r²SCAN+rVV10 predicts that the reaction Rh(acac)3 → C15H20O6Rh* + H* (by C-H scission; Rh(acac)3 = tris(acetylacetonato)rhodium) at a full inhibitor layer of aniline (bound by aniline → C6H6N* + ½ H2; 1.9 per nm²), less one molecule per cell, on bare Ru(0001) surface (cell footprint 1.57 nm²) has a q_B(reacting Ru, TS) from Bader charge analysis of 0.07 e, a q_B(reacting C, TS) from Bader charge analysis of -0.09 e and a q_B(reacting H, TS) from Bader charge analysis of -0.05 e.

transition-state theory on HSE06-D3(BJ)//r²SCAN+rVV10 predicts that the reaction Ru(dmbd)(CO)2* + H2 → Ru(dmbd)(CO)(H2)* + CO on noncrystalline HfO2 having OH at an areal density of 6.7 per nm², plus the surface species produced by Ru(dmbd)(CO)3 → Ru(dmbd)(CO)2* + CO (1.19 nm² surface unit cell, gas-phase pressure of 10 Pa) (remark: not checked against measurements; one patch of a glass that a learned potential made; the ligand could probably leave far faster unaided; the precursor's own reaction is doubtful; with estimated vibrations) has a common logarithm of the net per-site reaction rate in s⁻¹ at 150 °C, competition from other reactions ignored of -15.7, a common logarithm of the net per-site reaction rate in s⁻¹ at 250 °C, competition from other reactions ignored of -11.9, a common logarithm of the net per-site reaction rate in s⁻¹ at 350 °C, competition from other reactions ignored of -9.2 and a common logarithm of the net per-site reaction rate in s⁻¹ at 450 °C, competition from other reactions ignored of -7.3.

transition-state theory on HSE06-D3(BJ)//r²SCAN+rVV10 gives H2 adsorbed on amorphous MoO3 with 4.1 OH per nm² (a model of molybdenum's native oxide), carrying the product of Ru(PhEt)(Et-chd) → Ru(PhEt)* + Et-chd (1.46 nm² surface unit cell, gas-phase pressure of 10 Pa) (remark: not checked against measurements; a structure isn't fully relaxed; includes a rearrangement of the surface; its electronic state is in doubt; one patch of a glass that a learned potential made; the precursor's own reaction is doubtful) a log10(equilibrium coverage) of the molecularly adsorbed species at 250 °C, as a fraction of sites and with reactions neglected of -4.5.

transition-state theory on r²SCAN+rVV10 gives the reaction WCl4* + H2 → WHCl3* + HCl on CH3-terminated a-SiO2 (a proxy for SiOCH, with Si-CH3 and OH coverages of 2.8 and 1.4 nm⁻², respectively) holding the species formed in O-H* + WCl5 → O-WCl4* + HCl (1.45 nm² surface unit cell, gas-phase pressure of 10 Pa) (remark: not checked against measurements; one patch of a glass that a learned potential made; the reference surface relaxed to a lower form; the slab may have a lower form) an activation energy for reaction out of the adsorbed state from the Arrhenius equation at 250 °C of 0.91 eV, a base-10 logarithm of the Arrhenius A factor for reaction from the adsorbed precursor state in s⁻¹ at 250 °C of 9.0, a log10 of the rate constant from the adsorbed state in s⁻¹ at 250 °C of 0.3, a base-10 logarithm of the reverse rate coefficient in s⁻¹ at 250 °C of 9.7, an Arrhenius desorption energy E_des of the gaseous product, T = 250 °C of 0.28 eV and a log10 of the product desorption prefactor in s⁻¹ (250 °C) of 14.7.